formula & system & theory & d_O-La [angstrom] & interatomic distance of the O-Ru bond (substrate to adsorbate) [angstrom] \\
\hline
bare hexagonal La2O3(0001) & surface O atom (bonded to 3 La, and to Ru of the adsorbate; 0.1 Å above the adsorbate-free surface's top heavy atom) beside intact adsorbed RuO4, coverage 0.83 per nm² & r2SCAN+rVV10 & 2.43 & 2.13 \\